DFT results

Within r2SCAN+rVV10, monoclinic Mg3VO4 (P2/c, monoclinic) ((100) in-plane biaxial strain of -1.2%) is found to have a largest local spin magnetic moment μ_spin of 2.252 Bohr magnetons, a strain-induced change in total energy of 3.262 meV/atom and an average in-plane stress (σxx + σyy)/2 (tensile > 0) of -4.726 GPa.

Cu2Al2S3Te (C2) was studied in DFT-HSE06, where its computed Eg equals 2.40 eV.

rhombohedral Sr2PtSe (R-3m, rhombohedral) was studied in DFT-PBEsol, where its hole effective mass (harmonic mean over directions) equals 0.261 mₑ, its GH equals 24.64 GPa, its polycrystalline Young's modulus (Hill) equals 62.93 GPa, its C11 equals 77.26 GPa and its C12 equals 26.16 GPa.

Within mBEEF, rhombohedral KTlPb2Cl6 (R3, rhombohedral) is found to have a hole effective mass (harmonic mean over directions) of 0.552 mₑ.

Within DFT-HSE06, tetragonal Mg3Pt2Ag (P4/mmm, tetragonal) is found to have a V/N of 16.5 A^3/atom.

orthorhombic KMgVO4 (Cmcm, orthorhombic) was studied in DFT-PBEsol, where its V/N equals 13.2 A^3/atom.

Within DFT-r2SCAN, orthorhombic La2Ru2SiGe (Imma, orthorhombic) is found to have a density of states N(E) averaged over approximately EF ± 0.4 eV of 0.661 states/eV per atom, a maximum phonon frequency at Γ (simulation cell) of 349.5 cm-1 and a mixing enthalpy with respect to P4/nmm LaRuGe and P4/nmm LaRuSi of -0.443 meV/atom.

Within DFT-r2SCAN, Cd4Cu (I4/mmm) is found to have a ρ of 8.872 g/cm3, a nearest-neighbor distance averaged over all atoms of 2.885 Å, a unit-cell parameter a of 3.086 Å, a cell parameter along the c axis of 20.17 Å and an avg. NN distance at the Cd site (12 neighbors) of 3.053 Å.

rhombohedral In5Al2As7 (R3m, rhombohedral) was studied in PET-OMat-S (machine-learned potential), where its C44 equals 25.37 GPa, its isotropic Poisson ratio (VRH) equals 0.272, its Vickers hardness HV from an empirical formula equals 4.288 GPa, its longitudinal wave speed cL in a polycrystal equals 4.294 km/s, its aggregate shear-wave velocity VS equals 2.403 km/s and its Debye temperature from elastic constants equals 262.9 K.

Within HISS+SOC, tetragonal TlK4CuO2S (P4/mmm, tetragonal) is found to have a C13 of 23.24 GPa, a C33 of 70.99 GPa, a C44 of 7.62 GPa, an isotropic Poisson ratio (VRH) of 0.330, a longitudinal wave speed cL in a polycrystal of 3.684 km/s and an aggregate shear-wave velocity VS of 1.856 km/s.

Within DFT (LDA), orthorhombic Ti5Ga (Cmmm, orthorhombic) (uniaxial [001] strain of +1%) is found to have a density of states N(E) averaged over approximately EF ± 0.2 eV of 1.324 states/eV per atom.

Within DFT-PBEsol, tetragonal V4NbC4 (I4/m, tetragonal) is found to have a C33 of 525.0 GPa, a C44 of 132.6 GPa, an isotropic Poisson ratio (VRH) of 0.253, a longitudinal wave speed cL in a polycrystal of 8.429 km/s, an aggregate shear-wave velocity VS of 4.846 km/s and a Debye temperature from elastic constants of 741.3 K.